Calculations on NaTlPuBr6 (#163) with r²SCAN+U yield a Br 4p orbital occupancy per atom of 5.3 and a Br 4p-band center vs. VBM (occupied states) of -1.67 eV.
Calculations on DyPdZn (#189) with r2SCAN yield a Dy 5d orbital occupancy per atom of 2.3, a barycentre of the filled part of the Dy 5d band referenced to the Fermi energy of -2.44 eV, a Pd 4d orbital occupancy per atom of 9.4, a barycentre of the filled part of the Pd 4d band referenced to the Fermi energy of -3.59 eV, a Zn 3d orbital occupancy per atom of 10 and a barycentre of the filled part of the Zn 3d band referenced to the Fermi energy of -7.30 eV.
With r2SCAN, we obtain for Ti3Zn2 (#139) a Ti 3d orbital occupancy per atom of 3.1, a barycentre of the filled part of the Ti 3d band referenced to the Fermi energy of -1.45 eV, a Zn 3d orbital occupancy per atom of 9.9 and a barycentre of the filled part of the Zn 3d band referenced to the Fermi energy of -7.34 eV.
With r²SCAN+rVV10, we obtain for C24H22CuN4O10S2 (#2) a N 2p orbital occupancy per atom of 3.5, a N 2p-band center vs. VBM (occupied states) of -5.88 eV, a H 1s orbital occupancy per atom of 0.6, a H 1s-band center vs. VBM (occupied states) of -6.42 eV, a Cu 3d orbital occupancy per atom of 9.2 and a Cu 3d-band center vs. VBM (occupied states) of -2.13 eV.
With r2SCAN, we obtain for Ta3NbSn (#15) a Ta 5d orbital occupancy per atom of 4.0, a barycentre of the filled part of the Ta 5d band referenced to the Fermi energy of -1.78 eV, a Nb 4d orbital occupancy per atom of 4.4, a barycentre of the filled part of the Nb 4d band referenced to the Fermi energy of -1.79 eV, a Sn 5s orbital occupancy per atom of 1.2 and a barycentre of the filled part of the Sn 5s band referenced to the Fermi energy of -8.41 eV.
Calculations on CaPd2Sn3 (#12) with r2SCAN yield a Pd 4d orbital occupancy per atom of 9.4, a barycentre of the filled part of the Pd 4d band referenced to the Fermi energy of -3.48 eV, a Sn 5s orbital occupancy per atom of 1.5, a barycentre of the filled part of the Sn 5s band referenced to the Fermi energy of -7.51 eV, a Sn 5p orbital occupancy per atom of 2.8 and a barycentre of the filled part of the Sn 5p band referenced to the Fermi energy of -3.30 eV.
Calculations on Rb2Be2Si6O15 (#36) with r2SCAN yield a Rb 4p orbital occupancy per atom of 6.0, a Rb 4p-band center vs. VBM (occupied states) of -8.24 eV, a Si 3p orbital occupancy per atom of 0.9, a Si 3p-band center vs. VBM (occupied states) of -4.81 eV, an O 2p orbital occupancy per atom of 5.2 and an O 2p-band center vs. VBM (occupied states) of -2.89 eV.
With r²SCAN+U, we obtain for Na2Ca3PuO6 (#12) a Pu 6d orbital occupancy per atom of 1.5, a Pu 6d-band center vs. VBM (occupied states) of -3.01 eV, a Pu 5f orbital occupancy per atom of 4.8, a Pu 5f-band center vs. VBM (occupied states) of -1.24 eV, an O 2p orbital occupancy per atom of 5.2 and an O 2p-band center vs. VBM (occupied states) of -2.23 eV.
Calculations on Zr3NiRu2Ga3 (#189) with r2SCAN yield a Ga 4s orbital occupancy per atom of 1.1, a barycentre of the filled part of the Ga 4s band referenced to the Fermi energy of -6.80 eV, a Ga 4p orbital occupancy per atom of 2.3 and a barycentre of the filled part of the Ga 4p band referenced to the Fermi energy of -2.90 eV.
With r²SCAN+U, we obtain for Ag2FeGaO4 (#164) an Ag 4d orbital occupancy per atom of 9.7, an Ag 4d-band center vs. VBM (occupied states) of -3.25 eV, a Fe 3d orbital occupancy per atom of 5.6, a Fe 3d-band center vs. VBM (occupied states) of -6.17 eV, a Ga 4s orbital occupancy per atom of 0.5 and a Ga 4s-band center vs. VBM (occupied states) of -6.50 eV.
Calculations on Y2RhIrSi2 (#26) with r2SCAN yield a Si 3p orbital occupancy per atom of 2.9 and a barycentre of the filled part of the Si 3p band referenced to the Fermi energy of -3.44 eV.
Calculations on Engel's salt (KMgH9C2O10) with r2SCAN yield a K 3p orbital occupancy per atom of 6.0, a K 3p-band center vs. VBM (occupied states) of -11.36 eV, a H 1s orbital occupancy per atom of 0.4, a H 1s-band center vs. VBM (occupied states) of -7.15 eV, a C 2p orbital occupancy per atom of 1.4 and a C 2p-band center vs. VBM (occupied states) of -5.55 eV.
With r2SCAN, we obtain for NbNi3Pd2 (#65) a Nb 4d orbital occupancy per atom of 4.2, a barycentre of the filled part of the Nb 4d band referenced to the Fermi energy of -3.41 eV, a Ni 3d orbital occupancy per atom of 8.8, a barycentre of the filled part of the Ni 3d band referenced to the Fermi energy of -1.78 eV, a Pd 4d orbital occupancy per atom of 9.3 and a barycentre of the filled part of the Pd 4d band referenced to the Fermi energy of -3.64 eV.
Calculations on LaAuS2 (#57) with r2SCAN yield a La 5d orbital occupancy per atom of 1.8, a La 4f orbital occupancy per atom of 0.2, a La 4f-band center vs. VBM (occupied states) of -1.69 eV, an Au 5d orbital occupancy per atom of 9.5, an Au 5d-band center vs. VBM (occupied states) of -3.68 eV and a S 3p orbital occupancy per atom of 4.7.
Calculations on gamma-Cu2V2O7 with r2SCAN yield a Cu 3d orbital occupancy per atom of 9.1, a Cu 3d-band center vs. VBM (occupied states) of -2.01 eV, a V 3d orbital occupancy per atom of 2.9, a V 3d-band center vs. VBM (occupied states) of -3.86 eV, an O 2p orbital occupancy per atom of 4.9 and an O 2p-band center vs. VBM (occupied states) of -3.20 eV.
Calculations on Ag7TaS6 (Pc) with r2SCAN yield an Ag 4d orbital occupancy per atom of 9.8, an Ag 4d-band center vs. VBM (occupied states) of -3.57 eV, a Ta 5d orbital occupancy per atom of 3.7, a S 3p orbital occupancy per atom of 4.8 and a S 3p-band center vs. VBM (occupied states) of -3.12 eV.
Calculations on Sr2InSn2 (#128) with r2SCAN yield a Sn 5p orbital occupancy per atom of 3.3 and a barycentre of the filled part of the Sn 5p band referenced to the Fermi energy of -2.06 eV.
Calculations on Bi2CoTiO6 (#14) with r²SCAN+U yield a Ti 3d orbital occupancy per atom of 1.9, a Ti 3d-band center vs. VBM (occupied states) of -3.77 eV, an O 2p orbital occupancy per atom of 5.0 and an O 2p-band center vs. VBM (occupied states) of -3.10 eV.
With r2SCAN, we obtain for La2Cu3InGa4 (#115) an In 5s orbital occupancy per atom of 0.9, a barycentre of the filled part of the In 5s band referenced to the Fermi energy of -6.35 eV, an In 5p orbital occupancy per atom of 2.1, a barycentre of the filled part of the In 5p band referenced to the Fermi energy of -3.40 eV, a Ga 4s orbital occupancy per atom of 1.2 and a barycentre of the filled part of the Ga 4s band referenced to the Fermi energy of -6.32 eV.
With r²SCAN+rVV10, we obtain for RbKOsCl6 (P312) a Rb 4p orbital occupancy per atom of 6.0, a Rb 4p-band center vs. VBM (occupied states) of -10.41 eV, a K 3p orbital occupancy per atom of 6.0, a K 3p-band center vs. VBM (occupied states) of -12.87 eV, an Os 5d orbital occupancy per atom of 6.0 and an Os 5d-band center vs. VBM (occupied states) of -3.54 eV.
With r²SCAN+rVV10, we obtain for C6H20N2O8P2 (P21/c) a C 2p orbital occupancy per atom of 3.0, a C 2p-band center vs. VBM (occupied states) of -3.70 eV, a H 1s orbital occupancy per atom of 0.6, a H 1s-band center vs. VBM (occupied states) of -5.08 eV, a P 3p orbital occupancy per atom of 1.1 and a P 3p-band center vs. VBM (occupied states) of -5.02 eV.
Calculations on LiTlGe2Cl6 (#15) with r²SCAN+rVV10 yield a Tl 6s orbital occupancy per atom of 2.0, a Tl 6s-band center vs. VBM (occupied states) of -3.57 eV, a Tl 6p orbital occupancy per atom of 0.7, a Ge 4s orbital occupancy per atom of 1.8, a Ge 4s-band center vs. VBM (occupied states) of -5.50 eV and a Ge 4p orbital occupancy per atom of 1.6.
Calculations on Ba3CuTa2O9 (#12) with r²SCAN+U yield an O 2p orbital occupancy per atom of 5.1 and an O 2p-band center vs. VBM (occupied states) of -2.04 eV.
Calculations on La5ScIn6 (#71) with r2SCAN yield a La 5d orbital occupancy per atom of 2.2, a barycentre of the filled part of the La 5d band referenced to the Fermi energy of -1.78 eV, a La 4f orbital occupancy per atom of 0.1, a barycentre of the filled part of the La 4f band referenced to the Fermi energy of -1.02 eV, a Sc 3d orbital occupancy per atom of 1.7 and a barycentre of the filled part of the Sc 3d band referenced to the Fermi energy of -1.40 eV.
With r2SCAN, we obtain for Sr2RhAu3In4 (#115) a Rh 4d orbital occupancy per atom of 8.6, a barycentre of the filled part of the Rh 4d band referenced to the Fermi energy of -1.82 eV, an Au 5d orbital occupancy per atom of 9.6, a barycentre of the filled part of the Au 5d band referenced to the Fermi energy of -4.90 eV, an In 5s orbital occupancy per atom of 1.4 and a barycentre of the filled part of the In 5s band referenced to the Fermi energy of -5.67 eV.
With r2SCAN, we obtain for LiSr2ScSi2 (#72) a Sc 3d orbital occupancy per atom of 1.8, a Sc 3d-band center vs. VBM (occupied states) of -1.38 eV, a Si 3p orbital occupancy per atom of 4.1 and a Si 3p-band center vs. VBM (occupied states) of -1.34 eV.
Calculations on TaPt9Al2 (#123) with r2SCAN yield a Ta 5d orbital occupancy per atom of 3.8, a barycentre of the filled part of the Ta 5d band referenced to the Fermi energy of -4.29 eV, a Pt 5d orbital occupancy per atom of 9.0, a barycentre of the filled part of the Pt 5d band referenced to the Fermi energy of -3.83 eV, an Al 3p orbital occupancy per atom of 2.1 and a barycentre of the filled part of the Al 3p band referenced to the Fermi energy of -5.08 eV.
With r2SCAN, we obtain for Sr2NiPd3Ge4 (#115) a Ge 4p orbital occupancy per atom of 3.1 and a barycentre of the filled part of the Ge 4p band referenced to the Fermi energy of -3.02 eV.
With r²SCAN+rVV10, we obtain for Cu2Pt(NH3)2(CN)6 (#164) a Cu 3d orbital occupancy per atom of 9.6, a Cu 3d-band center vs. VBM (occupied states) of -0.62 eV, a Pt 5d orbital occupancy per atom of 8.2, a Pt 5d-band center vs. VBM (occupied states) of -7.29 eV, a C 2p orbital occupancy per atom of 2.6 and a C 2p-band center vs. VBM (occupied states) of -5.51 eV.
Calculations on Mg4Ag4Zn3 (I4/mmm) with r2SCAN yield an Ag 4d orbital occupancy per atom of 9.9, a barycentre of the filled part of the Ag 4d band referenced to the Fermi energy of -5.34 eV, a Zn 3d orbital occupancy per atom of 10 and a barycentre of the filled part of the Zn 3d band referenced to the Fermi energy of -7.67 eV.
Calculations on Sr2MgPt3Ga4 (#115) with r2SCAN yield a Pt 5d orbital occupancy per atom of 9.1, a barycentre of the filled part of the Pt 5d band referenced to the Fermi energy of -3.41 eV, a Ga 4s orbital occupancy per atom of 1.4, a barycentre of the filled part of the Ga 4s band referenced to the Fermi energy of -6.49 eV, a Ga 4p orbital occupancy per atom of 2.4 and a barycentre of the filled part of the Ga 4p band referenced to the Fermi energy of -2.83 eV.
With r²SCAN+rVV10, we obtain for TlGa3Cl8 (C2/m) a Tl 6s orbital occupancy per atom of 2.0, a Tl 6s-band center vs. VBM (occupied states) of -2.95 eV, a Tl 6p orbital occupancy per atom of 0.6, a Ga 4s orbital occupancy per atom of 1.2, a Ga 4s-band center vs. VBM (occupied states) of -4.58 eV and a Ga 4p orbital occupancy per atom of 1.2.